DFT results

r²SCAN+SOC gives a neutral Al antisite on the Ag site (AlAg) (site 1 of 3) in Ba2Ag4Ga3Al [No. 21] (periodic cell with 30 atoms) a mean density of states in a window of roughly ±0.4 eV centred on EF of 0.526 states/eV per atom.
HSE06 hybrid DFT gives a Mn atom occupying a Ti lattice site (MnTi) (next to 1 Rh, 1 Ta and 9 Ti) in Ti8Ta2Rh [No. 2] (1 in every 24 substituted) a mean density of states in a window of roughly ±0.4 eV centred on EF of 0.736 states/eV per atom.
HISS gives Au4CuGa2 [No. 55] a mean density of states in a window of roughly ±0.4 eV centred on EF of 0.237 states/eV per atom.
GGA-PBEsol predicts that a W atom occupying a Ru lattice site (WRu) in B2 RuAl [No. 221] (1 in every 32 substituted) has a mean density of states in a window of roughly ±0.4 eV centred on EF of 0.717 states/eV per atom.
DFT-LDA gives a Sb atom occupying a Se lattice site (Sb_Se) (3-fold site) in V2Se3 [No. 11] (1 in every 18 substituted) a mean density of states in a window of roughly ±0.4 eV centred on EF of 0.783 states/eV per atom.
HSE06 hybrid DFT predicts that Tl substituting for Al (next to 2 Al and 10 Pt) in Pt5Al3 [Pbam] (1 in 12) has a mean density of states in a window of roughly ±0.4 eV centred on EF of 0.228 states/eV per atom.
GGA-PBEsol predicts that Sr2Pt3AuGa4 [No. 21] has a mean density of states in a window of roughly ±0.4 eV centred on EF of 0.497 states/eV per atom.
r2SCAN meta-GGA predicts that Heusler ScCu2Al has a mean density of states in a window of roughly ±0.4 eV centred on EF of 0.369 states/eV per atom.
GGA-PBEsol gives CaCuSb [P63/mmc] a mean density of states in a window of roughly ±0.4 eV centred on EF of 0.173 states/eV per atom.
r2SCAN meta-GGA predicts that the neutral Te vacancy (VTe) (4-fold site) in Pd3Te4 [No. 12] (periodic cell with 28 atoms) has a mean density of states in a window of roughly ±0.4 eV centred on EF of 0.495 states/eV per atom.
r²SCAN+rVV10 gives La3ZnO [No. 74] a mean density of states in a window of roughly ±0.4 eV centred on EF of 0.668 states/eV per atom.
LDA (VWN) gives a neutral Ca antisite on the Au site (CaAu) in Ca2Pd3Au [No. 166] (periodic cell with 24 atoms) a mean density of states in a window of roughly ±0.4 eV centred on EF of 0.424 states/eV per atom.
HSE12s gives Lu3TlC [No. 221] a mean density of states in a window of roughly ±0.4 eV centred on EF of 0.109 states/eV per atom.
r2SCAN meta-GGA gives VMnAl2 [No. 123] a mean density of states in a window of roughly ±0.4 eV centred on EF of 0.597 states/eV per atom, a spin polarisation in the vicinity of the Fermi level of -12.16 % and a largest local magnetic moment (spin contribution) of 2.857 μ_B.
GGA-PBEsol predicts that the neutral Ni vacancy (VNi) (site 2 of 2) in Ni6InSb [No. 187] (periodic cell with 24 atoms) has a mean density of states in a window of roughly ±0.4 eV centred on EF of 0.922 states/eV per atom.
r²SCAN-L gives the neutral Cu vacancy (VCu) in ZrAuCu4 [No. 216] (periodic cell with 24 atoms) a mean density of states in a window of roughly ±0.4 eV centred on EF of 0.432 states/eV per atom.
mBEEF predicts that a Cd atom occupying a Sb lattice site (CdSb) in LaSn2Sb [No. 123] (1 in every 8 substituted) has a mean density of states in a window of roughly ±0.4 eV centred on EF of 0.583 states/eV per atom.
HSE06 hybrid DFT predicts that Ge substituting for As in Cu9SbAs2S12 [I-42m] (1 in 4) has a mean density of states in a window of roughly ±0.4 eV centred on EF of 0.234 states/eV per atom.
HSE06 hybrid DFT predicts that the neutral Ag vacancy (VAg) (site 2 of 4) in Ca3Ag8Ga [No. 8] (periodic cell with 36 atoms) has a mean density of states in a window of roughly ±0.4 eV centred on EF of 0.344 states/eV per atom.
GGA-PBEsol gives W substituting for Ti in TiRh3 [Pm-3m] (1 in 8) a mean density of states in a window of roughly ±0.4 eV centred on EF of 0.801 states/eV per atom.
HSE03 gives an Au atom occupying a Cu lattice site (AuCu) (site 1 of 4) in Pt5Cu4 [No. 1] (1 in every 16 substituted) a mean density of states in a window of roughly ±0.4 eV centred on EF of 0.588 states/eV per atom.
mBEEF gives Y3Pd4Ga4 [No. 71] a mean density of states in a window of roughly ±0.4 eV centred on EF of 0.532 states/eV per atom.
r²SCAN+SOC gives a Br atom occupying a Te lattice site (BrTe) (4-fold site) in ZrTiTe3 [No. 2] (1 in every 18 substituted) a mean density of states in a window of roughly ±0.4 eV centred on EF of 0.714 states/eV per atom.
HSE12 predicts that an Ir atom occupying a Nb lattice site (IrNb) (site 2 of 2) in NbSe2 [No. 194] (1 in every 12 substituted) has a mean density of states in a window of roughly ±0.4 eV centred on EF of 0.458 states/eV per atom.